DFT results

Crystal	Case	Functional	Remark	Result
a-InGaZnO (In:Ga:Zn = 1:1:2)	Zn atom (bonded to 4 O; 3.86 Å from the defect) at an O vacancy holding two H (charge 0; as two H on metals; the missing O was bonded to 2 In and 2 Zn; nearest metals Zn at 2.1 Å, Zn at 2.2 Å, In at 2.2 Å, In at 2.5 Å and Zn at 3.5 Å)	HSE06 on r²SCAN geometries	such values missed their lab check; a learned potential made the glass	⁶⁷Zn quadrupolar coupling constant C_Q 11.4 MHz
dissociative electron ionisation of an isolated SeCl(NCO) molecule into SeCl⁺, neutral NCO and 2 outgoing electrons	-	ωB97M-V//ωB97X-D3(BJ)	not checked against measurements	thermochemical threshold at 0 K 11.76 eV